First-principles data

| formula | space group | case | method | remark | result |
|---|---|---|---|---|---|
| Cr23C6-type Co$_{20}$Al$_{3}$B$_{6}$ | - | O on the B site ($\mathrm{O_{B}}$), 1 out of 6 | hybrid DFT (HSE06) | doubtful: it includes the strain energy of another functional's geometry | substitution energy -1.0 eV |
| TiCoAl$_{2}$ | R3m | - | MACE-MPA-0 (machine-learned potential) | - | shear modulus (Hill average) 18.50 GPa; Young's modulus (Hill average) 52.56 GPa; elastic constant C11 127.6 GPa; elastic constant C12 101.2 GPa; elastic constant C13 80.87 GPa; elastic constant C33 223.5 GPa |
| Hf$_{2}$S$_{3}$Se | P3m1 | Cl on the S site ($\mathrm{Cl_{S}}$) (site 1 of 3), 1 out of 12 | vdW-DF2 | - | calculated gap between filled and empty levels 0.000 eV |
| (11$\bar{2}$0) FrScSe$_{2}$ surface | P6$_{3}$/mmc | 10.0 Å thick | DFT (PBEsol) | - | surface energy 0.4 J/m2 |